{"formula": "ZrTiPd2Sn2", "sg": "P-4m2", "xc": "GGA-PBEsol", "mixing energy relative to TiPdSn and ZrPdSn in the F-43m structure [meV per atom]": 12.63}
{"formula": "Zr3TiPd4Sn4", "sg": "P-43m", "xc": "RPBE", "remark": "doubtful: it includes the strain energy of another functional's geometry", "mixing energy relative to TiPdSn and ZrPdSn in the F-43m structure [meV per atom]": 7.382}